First-principles data

At the optPBE-vdW level, EuCo4P3 (space group P4/mmm) shows a density of states within about 0.2 eV of the Fermi level of 0.632 states/eV per atom, a spin polarisation near the Fermi level of 23.14 % and a largest spin moment on one atom of 6.494 μB. According to HSE03, Au4In (space group Imma) (on the lattice of Pt4In) (remark: doubtful) has a density of states within about 0.2 eV of the Fermi level of 0.268 states/eV per atom. At the v2-sregTM level, AsBa2InP (space group P21/m, monoclinic) (0.5 GPa) shows a density of states within about 0.2 eV of the Fermi level of 0.429 states/eV per atom. At the MS2 level, AlBaCuS3 (space group Cmcm, orthorhombic) shows a computed smallest direct gap of 1.004 eV. According to DFT-HSE06, Cu (space group Fm-3m) has a density of states within about 0.2 eV of the Fermi level of 0.219 states/eV per atom and a mean Fermi velocity of 14.89 10⁵ m/s. Experimentally, SiC (alpha, wurtzite, P63mc) has an electron mass of 0.6 m_e (300 K). According to vdW-DF, carborundum (space group I-4, tetragonal) has an electron effective mass of 0.31 m_e. At the r2SCAN+D3(BJ) level, Mo3S7SeV (space group Cm, monoclinic) (uniaxially strained by -1% along [001]) shows a volume of 17.8 Å³/atom. According to DFT (LDA), Al3Pt2U (space group P6/mmm, hexagonal) (remark: not the ground state) has a density of states within about 0.2 eV of the Fermi level of 1.360 states/eV per atom, a spin polarisation near the Fermi level of 59.06 % and a largest spin moment on one atom of 1.526 μB.